DFT results

[LDA] Ruddlesden-Popper-type Sr5Hf4O13, SG Cmc2_1, σ = 0, a ≤ b on the ideal Ruddlesden-Popper cell, single domain, 0 K, constant-strain conditions (remark: not checked against measurements): total (electronic + ionic) dielectric constant along a = 26.6, zero-frequency dielectric constant for E ∥ b = 26.6, c-axis static dielectric constant = 20.8